[DFT (PBE)] Y₂AlBN₄ (#8), pressurized to 5 GPa: hole mass (harmonic mean over directions) = 1.857 m_e
[r2SCAN meta-GGA] LaLuAl₂O₆ (#155): hole mass (harmonic mean over directions) = 0.970 m_e